First-principles data

According to rev-vdW-DF2 on r²SCAN+rVV10 geometries, one H2 molecule in amorphous phase of ZrSiO<sub>4</sub> (at one cell's bottleneck, in a ring of 2 Zr, 3 Si and 5 O atoms, centred 1.96 Å from the nearest atom of the undisturbed glass, closest contact H to O 2.12 Å) (remark: not checked against measurements; a learned potential made the glass) has a barrier to permeation (highest point of the easiest path through the glass, relative to the free gas) of 0.90 eV and a barrier to diffusion (highest point of the easiest path through the glass, relative to the lowest site) of 0.95 eV. According to r²SCAN on r²SCAN+rVV10 geometries, one H2O molecule in amorphous phase of GeSe<sub>2</sub> (diffusion bottleneck in a single cell, its center 1.84 Å from the closest atom of the guest-free glass, closest contact d(H–Se) = 2.30 Å) (remark: not checked against measurements; a learned potential made the glass; a lower path may be missing) has a barrier to permeation (highest point of the easiest path through the glass, relative to the free gas) of 0.19 eV and a barrier to diffusion (highest point of the easiest path through the glass, relative to the lowest site) of 0.56 eV. At the r²SCAN on r²SCAN+rVV10 geometries level, one Ne atom in amorphous phase of MgSiO<sub>3</sub> (at one cell's bottleneck, in a ring of 3 Mg, 3 Si and 6 O atoms, centred 1.63 Å from the nearest atom of the undisturbed glass, closest contact Ne to O 2.33 Å) (remark: not checked against measurements; a learned potential made the glass; bonds of the glass change) shows a barrier to permeation (highest point of the easiest path through the glass, relative to the free gas) of 1.75 eV and a barrier to diffusion (highest point of the easiest path through the glass, relative to the lowest site) of 1.54 eV. According to r²SCAN on r²SCAN+rVV10 geometries, one NO molecule in a-SiO<sub>2</sub> with a low mass density (at one cell's bottleneck, in a ring of 9 Si and 9 O atoms, centred 2.59 Å from the nearest atom of the undisturbed glass, closest contact O to O 2.72 Å) (remark: not checked against measurements; the glass is a bond-switching model; the search can miss sites where the gas takes an electron or reacts) has a barrier to permeation (highest point of the easiest path through the glass, relative to the free gas) of 0.06 eV and a barrier to diffusion (highest point of the easiest path through the glass, relative to the lowest site) of 0.17 eV. At the r²SCAN on r²SCAN+rVV10 geometries level, one Kr atom in amorphous phase of Al<sub>3</sub>O<sub>3</sub>N (at one cell's bottleneck, in a ring of 5 Al, 3 N and 2 O atoms, centred 1.85 Å from the nearest atom of the undisturbed glass, closest contact Kr to Al 2.33 Å) (remark: not checked against measurements; a learned potential made the glass; bonds of the glass change; a lower path may be missing) shows a barrier to permeation (highest point of the easiest path through the glass, relative to the free gas) of 8.18 eV and a barrier to diffusion (highest point of the easiest path through the glass, relative to the lowest site) of 4.99 eV. According to rev-vdW-DF2 on r²SCAN+rVV10 geometries, one Ar atom in Si<sub>52</sub>N<sub>56</sub>H<sub>16</sub> model of Si-rich a-SiN:H with 13% hydrogen content (at one cell's bottleneck, in a ring of 8 Si and 5 N atoms, centred 1.39 Å from the nearest atom of the undisturbed glass, closest contact Ar to H 2.13 Å) (remark: not checked against measurements; the glass is a bond-switching model) has a barrier to permeation (highest point of the easiest path through the glass, relative to the free gas) of 3.34 eV and a barrier to diffusion (highest point of the easiest path through the glass, relative to the lowest site) of 3.30 eV. At the PBE0-D3(BJ) on r²SCAN+rVV10 geometries level, one Ne atom in amorphous phase of Sc<sub>2</sub>O<sub>3</sub> (at one cell's bottleneck, in a ring of 4 Sc and 4 O atoms, centred 1.54 Å from the nearest atom of the undisturbed glass, closest contact Ne to Sc 2.23 Å) (remark: not checked against measurements; a learned potential made the glass; bonds of the glass change) shows a barrier to permeation (highest point of the easiest path through the glass, relative to the free gas) of 2.48 eV and a barrier to diffusion (highest point of the easiest path through the glass, relative to the lowest site) of 1.96 eV. According to rev-vdW-DF2 on r²SCAN+rVV10 geometries, one CO2 molecule in a-SiCN:H with 39 at.% H (modeled as Si<sub>36</sub>N<sub>22</sub>C<sub>28</sub>H<sub>54</sub>) (at one cell's bottleneck, in a ring of 14 Si, 8 C and 6 N atoms, centred 1.98 Å from the nearest atom of the undisturbed glass, closest contact O to H 2.27 Å) (remark: not checked against measurements; the glass is a bond-switching model; for the intact gas, which may also react with the glass) has a barrier to permeation (highest point of the easiest path through the glass, relative to the free gas) of 0.32 eV and a barrier to diffusion (highest point of the easiest path through the glass, relative to the lowest site) of 0.74 eV. According to PBE0-D3(BJ) on r²SCAN+rVV10 geometries, one N2 molecule in amorphous phase of SnO<sub>2</sub> (at one cell's bottleneck, in a ring of 5 Sn and 5 O atoms, centred 1.75 Å from the nearest atom of the undisturbed glass, closest contact N to O 2.25 Å) (remark: not checked against measurements; a learned potential made the glass; bonds of the glass change; for the intact gas, which may also react with the glass) has a barrier to permeation (highest point of the easiest path through the glass, relative to the free gas) of 5.19 eV and a barrier to diffusion (highest point of the easiest path through the glass, relative to the lowest site) of 3.77 eV. At the PBE0-D3(BJ) on r²SCAN+rVV10 geometries level, one triplet O2 molecule in amorphous phase of Ta<sub>2</sub>O<sub>5</sub> (at the migration bottleneck of one glass model, centred 2.19 Å from the nearest atom before gas insertion, tightest contact 2.29 Å from guest O to host O) (remark: not checked against measurements; a learned potential made the glass; bonds of the glass change; the search can miss sites where the gas takes an electron or reacts; the gas only turns or shifts at the saddle; the top is approximate, as no saddle converged) shows a barrier to permeation (highest point of the easiest path through the glass, relative to the free gas) of 2.32 eV and a barrier to diffusion (highest point of the easiest path through the glass, relative to the lowest site) of 2.09 eV. According to rev-vdW-DF2 on r²SCAN+rVV10 geometries, one NH3 molecule in amorphous phase of GeO<sub>2</sub> (remark: not checked against measurements; a learned potential made the glass; in some cells a lower path may be missing, or one of the path's saddles is unconfirmed, so the barrier may be too low) has a barrier to permeation (highest point of the easiest path through the glass, relative to the free gas, median over 5 cells) of 0.14 eV and a barrier to diffusion (highest point of the easiest path through the glass, relative to the lowest site, median over 5 cells) of 1.42 eV. At the rev-vdW-DF2 on r²SCAN+rVV10 geometries level, one Ne atom in amorphous phase of Ga<sub>2</sub>O<sub>3</sub> (at one cell's bottleneck, in a ring of 4 Ga and 4 O atoms, centred 1.59 Å from the nearest atom of the undisturbed glass, closest contact Ne to O 2.20 Å) (remark: not checked against measurements; a learned potential made the glass) shows a barrier to permeation (highest point of the easiest path through the glass, relative to the free gas) of 2.46 eV and a barrier to diffusion (highest point of the easiest path through the glass, relative to the lowest site) of 2.19 eV.